Compound; Space group; Case; Theory; Remark; Result
wz-GaN with a cation-site Y concentration of 8.33%; -; (0001) layer under equibiaxial strain of 0%, one Ga44Y4N48 special quasi-random cell, domain-wall-free polarity inversion through the h-BN-like layered structure; r2SCAN; -; P_s = ΔP/2 along the c axis 126.6 μC/cm²
a free-standing (110) film of 8 cation layers cut from monoclinic (P21/c) HfO2; -; at -3% biaxial strain, bare; r²SCAN+rVV10; not checked against measurements; "separation of cation layers 1 and 2 (layer 1 outermost, mean of the two faces) 1.341 Å; separation of cation layers 2 and 3 (layer 1 outermost, mean of the two faces) 2.240 Å; separation of cation layers 3 and 4 (layer 1 outermost, mean of the two faces) 1.504 Å; separation of cation layers 4 and 5 (layer 1 outermost, mean of the two faces) 2.145 Å"
MoF6/RuO2(110) adsorption system with a bare substrate; -; coverage 0.85 per nm², reacted: split into MoOF4 (with O from the surface, on Ru) and 2 × F (on Ru), 2 Mo-F bonds opened; r²SCAN+rVV10; "this method missed its lab check; the slab's magnetism is unchecked; the slab's magnetism is probably much exaggerated; other products may be lower"; adsorption energy with surface reaction, referenced to the gas-phase molecule (exothermic negative) -2.41 eV
Mo (molybdenum); Im-3m; shear plane (001), shear direction [100], remaining stresses zero; r2SCAN; -; "length of the most stretched Mo–Mo bond at 17.5% shear strain 2.909 Å; length of the most stretched Mo–Mo bond at 21% shear strain 2.948 Å; length of the most stretched Mo–Mo bond at 24.5% shear strain 2.988 Å; length of the most stretched Mo–Mo bond at 26.2% shear strain 3.008 Å; length of the most stretched Mo–Mo bond at 28% shear strain 3.028 Å"